[PET-OMat-S (machine-learned potential)] TiNiCuAl (No. 216) (remark: without LO-TO splitting): ω_max(Γ) = 302 cm^-1